DFT results

compound & system & method & remark & initial-state Ga 1s binding-energy shift (relative to its element's mean in the defect-free film) [eV] & initial-state Ga 1s binding-energy shift (relative to the same atom without the defect) [eV] \\
\hline
low-density a-InGaZnO4 model with ρ = 5.53 g·cm⁻³ & Ga atom (bonded to 4 O; 3.63 Å from the defect) at an O vacancy (charge 0; the missing O was bonded to 1 In, 1 Ga and 2 Zn; nearest metals In at 1.9 Å, Zn at 2.0 Å, Zn at 2.2 Å, Ga at 2.3 Å and Zn at 3.6 Å) & DFT-r2SCAN & not checked against measurements; a learned potential made the glass; with the core hole its sign may differ & -0.16 & 0.06 \\